Calculated properties

At the r2SCAN+rVV10 level, Ru (0001) bonded to baddeleyite-structured ZrO$_{2}$ (−111) (remark: this method failed a lab check: a work of adhesion's change between two substrates) shows an ideal work of separation (W$_{sep}$) of 1.57 J/m^2, a work of adhesion (capped at twice the metal surface energy) of 1.57 J/m^2 and a contact angle θ of 121 deg.
At the r2SCAN+rVV10 level, P21/c SrNb2O6(010) on Pnma Sb2S3(100) shows a separation work of 0.62 J/m^2, a shortest interatomic distance across the interface of 2.31 Å and an interfacial dipole shift of -0.27 eV.